First-principles data

formula, space group, theory, K0 [GPa]
Al4BaO7, "C2/c, No. 15", GGA-PBEsol, 105
Cu2Ir, "P-3m1, No. 164", PET-OMat-S (machine-learned potential), 202